bare (110)-oriented molybdenum surface, N atom (bonded to 2 C, and to Mo of the surface) of intact adsorbed pyridine, coverage 0.89 per nm²; r2SCAN ΔSCF on r2SCAN+rVV10 geometries (remark: not checked against measurements); core-level N 1s binding-energy shift (relative to N bonded to 2 C in gaseous pyridine, after adding the adsorbate-free surface's work function) -1.92 eV; initial-state part of the N 1s shift (relative to N bonded to 2 C in gaseous pyridine, after adding the adsorbate-free surface's work function) 1.39 eV; final-state (screening) part of the N 1s shift (relative to N bonded to 2 C in gaseous pyridine, after adding the adsorbate-free surface's work function) -3.31 eV
Si3N4 with an overlayer of SiO2, N atom (bonded to 1 H at 1.01 Å and 2 Si at 1.70 to 1.74 Å; 5.1 Å from the defect's centre; 2.9 Å into the amorphous Si3N4 from the interface) at an N vacancy (charge -3; 5.8 Å into the amorphous Si3N4 from the interface) in a stack; HSE06 ΔSCF (remark: atoms' shifts narrowly missed their lab check; one small model of the interface; atoms move off their sites); N 1s binding energy shift with respect to the same atom without the defect -0.65 eV